Formula & Case & Functional & Remark & Result \\
\hline
InGaZnO4 (amorphous) & O atom (bonded to 3 In and 1 Zn; 3.45 Å from the defect) at an O vacancy holding two H (charge +2; as one H on metal and a hydroxyl; the missing O was bonded to 2 Ga and 1 Zn; nearest metals Ga at 1.8 Å, Ga at 1.9 Å, Zn at 2.5 Å, Zn at 3.9 Å and Ga at 3.9 Å) & r²SCAN & not checked against measurements; a learned potential made the glass; without the cell's charged background, about 0.2 eV higher per unit of positive charge; with the core hole its sign may differ & O 1s binding energy shift in the initial-state approximation, relative to the O mean in the pristine film 0.45 eV; change in the atom's initial-state O 1s binding energy on introducing the defect 0.15 eV \\
OH-terminated amorphous SiO2 (4.1 OH nm⁻²) & inhibitor layer of imidazole (bound by imidazole → imidazole*), 1.45 nm² cell, 0.7 molecules per nm² & r2SCAN+rVV10 & one patch of a glass that a learned potential made; the slab has a lower form; this layer may not form & energy of the highest occupied electronic state of the slab with respect to the vacuum level -6.59 eV; lowest unoccupied level of the slab relative to vacuum -2.01 eV \\